crystal, space group, theory, remark, result, measured
Cs3MnF7 (cesium manganese fluoride), P4/mbm, HSEsol, the magnetic order is undecided, largest atomic moment 2.49 μB; magnetisation 0.16 T; lead of parallel spins over the best other order 0.0 meV per magnetic atom, -
Sc3C, R-3m, DFT-r2SCAN, -, net magnetic moment 0.00 μB per atom, -
HfGeTe3, Pnma, G₀W₀@r2SCAN, -, "electrons' onset of fast impact ionisation by G0W0 3.73 eV; calculated band gap by G0W0, as the ionisation rates use it 0.59 eV; holes' onset of fast impact ionisation by G0W0 3.1 eV; lifetime of electrons 15 eV above the conduction bottom by G0W0 0.46 fs", -
ZnMn2O4 (zinc manganese oxide), I41/amd, r2SCAN+U, -, formation energy -1.97 eV per atom, "formation enthalpy = -1337 kJ/mol (hetaerolite, 298.15 K)"
trigonal GeSb4Te7, -, HSE06+D3, -, volume 29.4 Å³ per atom, -
Zn4TeSe3, I-42m, r2SCAN+rVV10, -, density 5.47 g/cm³; energy above competing phases 14 meV/atom; cohesive energy 2.91 eV/atom, -
intermetallic La2CuBi4, P-4m2, DFT-r2SCAN, -, volume 30.1 Å³ per atom, -
GdNbO4, C2/c, Boltzmann equation in the hybrid HSE06, -, "share of the lattice thermal conductivity that is tunnelling between modes at 300 K by the Boltzmann equation in HSE06 9.55 %; mean width of the phonons, as a share of their frequency, at 300 K by the Boltzmann equation in HSE06 2.58 %", -